Calculated properties

- In3AlN3As (P3m1, #156), neutral arsenic antisite on the indium site (site 2 of 3), relative to the pure elements, supercell of 32 atoms: r²SCAN+SOC E_f 2.80 eV
- FeAl6 (Cmcm, #63), cadmium substituting for aluminum (site 1 of 3), substitution level 1/24: HSE near-Fermi-level density of states (DOS, window half-width ≈ 0.4 eV) 0.242 states/eV per atom
- BaMgCu (P4/nmm, #129), neutral copper vacancy defect, relative to the pure elements, supercell of 24 atoms: HSE (remark: doubtful: it includes the strain energy of another functional's geometry) E_f 0.34 eV
- Cu2Ti3CrS8 (R-3m): HSE (remark: not the ground state) near-Fermi-level density of states (DOS, window half-width ≈ 0.4 eV) 0.178 states/eV per atom, largest atomic spin magnetic moment 2.918 Bohr magnetons
- cesium bromodiiodide(010) surface (Pnma, #62), 13.1 Å slab: r²SCAN surface energy 0.08 J/m^2
- nickel selenide, thin (110)-oriented layer, ~9 Å thick, outermost Se replaced by Te: GGA-PBEsol calculated band gap 0.00 eV
- MnFeAl2 (Fm-3m, #225): r²SCAN near-Fermi-level density of states (DOS, window half-width ≈ 0.4 eV) 0.707 states/eV per atom, spin polarization near the Fermi level -47.74 %, largest atomic spin magnetic moment 3.322 Bohr magnetons
- lead(IV) sulfide (Pnnm, #58): r²SCAN volume per atom 28.1 Å^3/atom